Computed values

| Formula | System | Functional | Work function [eV] |
|---|---|---|---|
| RhSrZn | (100)-oriented slab, ca. 9 Å thick, in the ordered crystal's own setting | PBEsol | 3.17 |